SG4 run on Ti3SiC [Pm-3m, no. 221] finished: bulk elastic modulus = 175 GPa
GGA-PBEsol run on SrZn2 [P6/mmm] finished: room-temperature resistivity = 17.9 micro-ohm cm
DFT-LDA run on Ga5PAs3Sb [Imm2, no. 44] finished: calculated E_gap = 0.29 eV
HSE06 hybrid DFT run on AuV3 [Cmmm, no. 65] finished: average DOS within approximately ±0.2 eV of the Fermi level = 0.754 states/eV per atom, mean magnitude of the group velocity on the Fermi surface = 3.238 10⁵ m/s